Simulation summary

HSE06 run on BaNi3FeO8 in C2/m finished: computed Eg (direct) = 2.31 eV
r²SCAN run on Zr3RhPt2Zn3 in #189 finished: Re(ε) at 633 nm = 7.9, Im(ε) at 633 nm = 21
r2SCAN+U run on K2NpSnCl8 in #10 finished: shortest Np–Cl distance = 2.60 angstrom, shortest Sn–Cl distance = 2.69 angstrom, shortest K–Cl distance = 3.00 angstrom
r2SCAN+rVV10 run on GeO2N in #10 finished: bulk elastic modulus = 41 GPa